DFT results

1. GaCoFeRu (F$\bar{4}$3m): PBEsol+DMFT highest long-lived on-site d-electron moment in the paramagnetic (PM) phase 2.590 μ_B, maximum equal-time d-shell moment 2.808 μ_B
2. NiCs$_2$TeO$_6$ (P$\bar{3}$m1), pressurized to 8 GPa: PBEsol+DMFT highest long-lived on-site d-electron moment in the paramagnetic (PM) phase 0.037 μ_B, maximum equal-time d-shell moment 1.174 μ_B
3. Fe2AlB2 (Cmmm): PBEsol+DMFT highest long-lived on-site d-electron moment in the paramagnetic (PM) phase 0.672 μ_B, maximum equal-time d-shell moment 1.768 μ_B, m*/m$_{band}$ 2.142
4. InCoRuV (P4mm): PBEsol+DMFT highest long-lived on-site d-electron moment in the paramagnetic (PM) phase 0.682 μ_B, maximum equal-time d-shell moment 1.804 μ_B, m*/m$_{band}$ 1.830
5. Mg3HfTi2Ag6 (Cmmm), on the lattice of Mg3HfTi2Pd6: PBEsol+DMFT highest long-lived on-site d-electron moment in the paramagnetic (PM) phase 0.825 μ_B, maximum equal-time d-shell moment 1.840 μ_B, m*/m$_{band}$ 1.604
6. rutile VO$_2$: PBEsol+DMFT highest long-lived on-site d-electron moment in the paramagnetic (PM) phase 0.613 μ_B, maximum equal-time d-shell moment 1.570 μ_B, m*/m$_{band}$ 1.941
7. CoIrMnGe (F$\bar{4}$3m): PBEsol+DMFT highest long-lived on-site d-electron moment in the paramagnetic (PM) phase 3.593 μ_B, maximum equal-time d-shell moment 3.745 μ_B
8. MnCu4Hg5 (P4/mmm): PBEsol+DMFT highest long-lived on-site d-electron moment in the paramagnetic (PM) phase 3.578 μ_B, maximum equal-time d-shell moment 3.674 μ_B
9. RuTiZrPb$_3$O$_9$ (Amm2), (100) plane strained biaxially by +2.4%, remaining dimensions unchanged: PBEsol+DMFT highest long-lived on-site d-electron moment in the paramagnetic (PM) phase 1.555 μ_B, maximum equal-time d-shell moment 1.984 μ_B
10. Re$_2$TiS$_4$Se$_2$ (P3m1): PBEsol+DMFT highest long-lived on-site d-electron moment in the paramagnetic (PM) phase 0.063 μ_B, maximum equal-time d-shell moment 1.496 μ_B, m*/m$_{band}$ 1.023
11. Ni$_{12}$Fe$_3$Mn (P4/mmm): PBEsol+DMFT highest long-lived on-site d-electron moment in the paramagnetic (PM) phase 3.433 μ_B, maximum equal-time d-shell moment 3.616 μ_B
12. Fe2Co4Pd (R3m): PBEsol+DMFT highest long-lived on-site d-electron moment in the paramagnetic (PM) phase 1.478 μ_B, maximum equal-time d-shell moment 2.270 μ_B, m*/m$_{band}$ 2.628
13. Fe2CoAl2Ga2 (Fmmm), -3% biaxial strain in the (001) plane: PBEsol+DMFT highest long-lived on-site d-electron moment in the paramagnetic (PM) phase 0.238 μ_B, maximum equal-time d-shell moment 1.652 μ_B, m*/m$_{band}$ 1.365
14. CaPdPtGe2 (I-4m2): PBEsol+DMFT highest long-lived on-site d-electron moment in the paramagnetic (PM) phase 0.014 μ_B, maximum equal-time d-shell moment 0.701 μ_B, m*/m$_{band}$ 1.006
15. WNbB$_2$ (P$\bar{1}$): PBEsol+DMFT highest long-lived on-site d-electron moment in the paramagnetic (PM) phase 0.059 μ_B, maximum equal-time d-shell moment 1.677 μ_B, m*/m$_{band}$ 1.030
16. NbCu3Al2 (P63/mmc): PBEsol+DMFT highest long-lived on-site d-electron moment in the paramagnetic (PM) phase 0.187 μ_B, maximum equal-time d-shell moment 1.781 μ_B, m*/m$_{band}$ 1.098